VCuZn2 [P4/mmm] was studied in PBEsol (remark: not the ground state), where its volume per atom equals 13.0 Å³ per atom.

Hf3B4 [Immm] (under 15 GPa) was studied in HSEsol, where its volume per atom equals 10.8 Å³ per atom.

ScZr2Au3Al3 [Amm2] (biaxially strained by +1% in the (001) plane) was studied in HSE06, where its volume per atom equals 18.7 Å³ per atom.

Within MACE-MPA-0 (machine-learned potential), V2AlC MAX phase [P6_3/mmc] is found to have a volume per atom of 12.1 Å³ per atom.